1. TeS2O8 (space group C2/m): r2SCAN+SOC magnitude of the valence-band spin splitting 0.00 meV, spin-splitting parameter α of the valence band 0.00 eV Å, spin-orbit-induced spin splitting in the conduction band 0.00 meV, conduction-band spin-splitting coefficient α 0.00 eV Å
2. Be2LiNa2F7 (space group P-421m): r2SCAN+SOC magnitude of the valence-band spin splitting 0.00 meV, spin-orbit-induced spin splitting in the conduction band 0.00 meV